Calculated properties

Calculations on monoclinic tantalum tungsten carbide (TaWC) in Cm with DFT (r2SCAN) yield a volume per atom of 13.1 Å³/atom.

With DFT (r2SCAN), we obtain for monoclinic Br4Cl2NaTeTl in C2 (remark: doubtful) an electron band mass of 1.00 mₑ.

Calculations on cubic FNa3Te in Pm-3m (at 2 GPa) with B1WC yield a calculated lowest direct band-gap energy E_dir of 3.805 eV.

With DFT (r2SCAN), we obtain for tetragonal Ti-Pt-Pd compound TiPt6Pd in P4/mmm (-2% biaxial strain in the (001) plane) an electronic DOS in a window of about ±0.2 eV centered on the Fermi energy of 0.837 states/eV per atom and an average in-plane normal stress (+ tensile, − compressive) of -6.729 GPa.